Computed values

We ran r²SCAN+rVV10 on the reaction SiH3CH3(g) + H* → SiH2CH3* + H2(g) (exchange with a surface group; the two bonds swap partners) at a surface Sn atom next to Ge on Ge(001)-(2×1)-H surface (2.56 nm² simulation cell) and found that its d(Si-Sn) of the new bond, product is 2.58 Å.